DFT results

Within r²SCAN, tantalum nitride [P-62m, no. 189] (ε-phase structure, in tension along [2-1-10], other stresses relaxed) is found to have a minimum Ta–N distance at maximum stress among atoms that are neighbors in the unstrained crystal of 2.04 Å and a maximum Ta–N bond length at peak stress (bonds as defined in the unstrained crystal) of 2.52 Å.